Calculated properties

Crystal & Space group & Case & Method & Remark & Result \\
\hline
amorphous In-Ga-Zn-O (In:Ga:Zn = 1:3:6) & - & Zn atom (bonded to 4 O; 2.36 Å from the defect) at interstitial H (charge +1; as a hydroxyl; nearest metals Zn at 2.4 Å, Ga at 2.4 Å, Ga at 2.5 Å, Ga at 2.5 Å and Zn at 2.6 Å) & DFT (r2SCAN) & such values missed their lab check; a learned potential made the glass; includes a lasting rearrangement of the glass & ⁶⁷Zn C_Q 18.5 MHz; electric field gradient asymmetry parameter 0.39 \\
gallium zinc oxide (amorphous, 1 Ga per 2 Zn) & - & Zn atom (bonded to 4 O; 3.85 Å from the defect) at an O vacancy holding one H (charge +1; as H on metal; the missing O was bonded to 2 Ga and 1 Zn; nearest metals Ga at 1.7 Å, Zn at 2.9 Å, Ga at 3.0 Å, Zn at 3.4 Å and Zn at 3.4 Å) & HSE06 on r2SCAN geometries & such values missed their lab check; a learned potential made the glass; the sign means little, as η is near 1 & ⁶⁷Zn C_Q -21.0 MHz \\
isolated system of one neutral lead atom and one neutral bismuth atom & - & lowest electronic state found, positive if the Bi end is positive & scalar-relativistic r2SCAN & - & dipole moment at a separation of 1.6 Å 0.01 D; dipole moment at a separation of 1.8 Å -0.20 D; dipole moment at a separation of 2 Å -0.43 D; dipole moment at a separation of 2.2 Å -0.71 D; dipole moment at a separation of 2.4 Å -1.03 D; dipole moment at a separation of 2.6 Å -1.10 D \\
amorphous In-Ga-Zn-O (In:Ga:Zn = 2:1:2) & - & O atom (bonded to 2 In, 1 Ga and 1 Zn; 3.03 Å from the defect) at interstitial H (charge -1; as H on metal; nearest metals Ga at 1.7 Å, Ga at 1.8 Å, In at 2.7 Å, Zn at 3.0 Å and Ga at 3.3 Å) & HSE06 on r2SCAN geometries & such values missed their lab check; a learned potential made the glass; usually not the lowest form at this charge & ¹⁷O quadrupolar coupling constant C_Q 1.88 MHz \\
α-quartz SiO2 & P3_221 & P hopping between interstitial positions, path: the lowest for long-range travel along one line, charge -1 & DFT (r2SCAN) & a rival form or path lies close; not checked against measurements & lowest eigenvalue of the saddle-point elastic dipole tensor relative to the orientation-averaged ground state (positive for lattice expansion) -8.4 eV; intermediate principal value of the saddle-point elastic dipole tensor relative to the orientation-averaged ground state (positive = expansive) -6.0 eV; largest eigenvalue of ΔPij = Pij(saddle) − ⟨Pij(ground state)⟩ averaged over orientations (positive for lattice expansion) 2.2 eV \\
a-InGaZnO4 & - & Zn atom (bonded to 4 O; 3.96 Å from the defect) at an O vacancy (charge +2; the missing O was bonded to 1 In and 2 Zn; nearest metals In at 2.2 Å, Zn at 2.4 Å, Zn at 2.5 Å, Ga at 2.7 Å and Ga at 2.8 Å) & DFT (r2SCAN) & such values missed their lab check; a learned potential made the glass & ⁶⁷Zn C_Q 20.3 MHz; electric field gradient asymmetry parameter 0.79 \\
the gas-phase reaction ZnEt → Zn + Et & - & - & PBE0-D3(BJ) & - & length of the Zn-C bond to the dissociating ligand before dissociation 2.043 Å; overall Wiberg-Mayer bond order between the leaving ligand and the rest of the complex 0.61; inverse compliance constant of the breaking bond 106 N/m; net Bader charge on the leaving group in the reactant -0.28 e; bond snapping energy (electronic, unrelaxed fragments) 81 kJ/mol \\
slab model of the orthorhombic Pca21 HfO2 (101) surface (free-standing, 8 cation layers) & - & polar axis c, with 1 × (F⁻ added on the positive face and O replaced by F on the negative face) per 36 Å² cell & one-shot HSE06 on r2SCAN+rVV10 orbitals and geometries & not checked against measurements; the k-mesh can miss a band edge & ionization energy at the positive polar face 7.65 eV; ionisation energy at the polarisation's negative face 8.26 eV; Eea (positively polarised face) 2.18 eV; P− surface electron affinity 2.78 eV; calculated bandgap (counting any surface states) 5.47 eV \\